Simulation summary

Crystal  Space group  System  Functional  Volume [Å³/atom]
Al4N3F3  C2  biaxial ε∥ = -2%, (001) plane  PET-OMAD-S+D3(BJ) (machine-learned potential)  9.3